DFT results

We ran r2SCAN+rVV10 on SrSnSb₂ [P4/mmm] and found that its solar absorptivity of a planar surface is 21 %, its Q_LSP (−ε′/ε″) at 633 nm is 1.27, its reflectivity R(λ = 633 nm) is 79 %, its light transmittance τv of a layer of thickness 10 nm under daylight illumination is 24 % and its difference in reflectivity between polarization directions at a wavelength of 633 nm is 6 points.
When Bi₂O₂(CN₂) [Cmce] is calculated with r2SCAN, the electronic dielectric constant is 6.86.
When BaBrCl [F-43m] is calculated with HSE06, the calculated Eg^dir is 6.41 eV.
We ran r2SCAN, of the electrons alone, at long wavelengths on K₂SiO₃ [Cmcm] and found that its index of refraction (n) is 1.542 and its birefringence is 0.021. As measured, K2SiO3 (phase not stated) has a refractive index of 1.528 (at 589 nm, greatest principal value, 298 K).
When GeAs₂ [Pnma] is calculated with r2SCAN, the crystallographic density Dx is 5.18 g/cm^3, the signed distance to the hull of all other phases (positive above) is 43 meV per atom and the crystal binding energy relative to isolated atoms is 3.23 eV per atom.
When Pr₂PbN [P6₃/mmc] is calculated with r2SCAN (remark: 4f moments left out), the net magnetic moment μ is 0.0 μ_B/atom.
When CaRh₂Si₂ [I4/mmm] is calculated with PBEsol, the formation energy is -1.0 eV per atom.
We ran Boltzmann equation in PET-MAD, on a structure that the potential relaxed and DFT didn't on ordered K₁.₅Na₁.₅As [P2₁/m] (temperature: 300) and found that its average lattice thermal conductivity at 300 K from the Boltzmann transport equation with a machine-learned potential is 0.64 W/m·K, its κph at 300 K along the most thermally conductive direction, from the BTE using a machine learning potential (MLP) is 0.74 W/m·K, its min. principal κL (300 K, BTE, MLIP) is 0.56 W/m·K, its κL,max/κL,min at 300 K (MLIP, BTE) is 1.31, its κL,avg (300 K, isotopically pure, BTE, MLIP) is 0.64 W/m·K and its MLIP-predicted mean relative line width of the phonon modes at 300 K from the Peierls-Boltzmann equation is 6.5 %.
When Pb₆CdTeO₁₀ [C222₁] is calculated with r2SCAN, the formation energy is -1.3 eV per atom.
When PbPO3F [P31] is calculated with HSE06, the calculated band gap Eg is 5.9 eV.
When ThBeC [Cmcm] is calculated with r2SCAN+rVV10, the formation energy is -0.3 eV per atom.
When D022 TaAl₃ is calculated with r2SCAN, from the Fermi surface, the average plasma frequency is 1.88 eV.
When Ti₂ReGa [Fm-3m] is calculated with phonons alone in r2SCAN, at 300 K, the electron mean free path at 300 K is 8.2 nm.
We ran r2SCAN on Sc₂MoN₄ [Fd-3m] and found that its net magnetic moment μ is 0.0 μ_B/atom.
When SrGaN [P4/nmm] is calculated with phonons alone in PBEsol, at 300 K, the electron mean free path at 300 K is 10.5 nm.
We ran r2SCAN on Cu2GaAlSe2S2 [C2] and found that its crystallographic density Dx is 4.62 g/cm^3, its signed distance to the hull of all other phases (positive above) is 30 meV per atom and its crystal binding energy relative to isolated atoms is 3.89 eV per atom.
We ran r2SCAN on Zr₃Rh₄ [R-3] and found that its electron group velocity at the Fermi surface is 2.55 10⁵ m/s.
We ran HSE06, of the electrons alone, at long wavelengths on Pb2Ta2O7 [Ima2] and found that its birefringence is 0.027 and its index of refraction (n) is 2.306.
When Tl2NiSiSe4 [I4/mcm] is calculated with r2SCAN+rVV10, the electron density-of-states effective mass is 1.308 m_0, the lightest principal electron mass is 0.202 m_0, the electron effective mass in the heaviest direction is 0.782 m_0, the interband spacing to the next-higher band at the electron band edge is 0.43 eV, the hole density-of-states effective mass is 0.704 m_0 and the lowest hole effective mass in any crystal direction is 0.461 m_0.
When CaAuAsO₄ [Cmcm] is calculated with r2SCAN, averaged at 300 K, the average effective mass of holes is 1.25 m_0.
When MgAl₂Te₄ [I-42m] is calculated with r2SCAN+rVV10, the low-frequency dielectric constant is 9.
When Li₂TaSbO₆ [R3] is calculated with r2SCAN, the crystallographic density Dx is 6.60 g/cm^3, the signed distance to the hull of all other phases (positive above) is 9 meV per atom and the crystal binding energy relative to isolated atoms is 5.46 eV per atom.
We ran r2SCAN on Lu₂Mg₃Pd₅ [R-3m] and found that its ⟨σ_abs⟩/V over the 700–1350 nm band for a small sphere in H₂O is 2.2 μm² per μm³ and its ⟨σ_abs⟩/V over the 400–700 nm band for a small sphere in H₂O is 38.3 μm² per μm³.
When LiTlCl₄ [I-4] is calculated with r2SCAN+rVV10, the maximum zone-center phonon frequency without the nonanalytic correction is 358 1/cm, the Raman shift of the strongest line from 120 to 400 cm⁻¹ is 284 1/cm, the dS/dΩ of the strongest Raman line within 120–400 cm⁻¹ is 1146.3 10⁻⁹ per cm and steradian, the total Raman efficiency S_tot in the 120–400 cm⁻¹ window without LO lines is 1517.5 10⁻⁹ per cm and steradian and the Raman area ratio A_peak/A_total (strongest peak within 120–400 cm⁻¹ over full spectrum) is 42 %.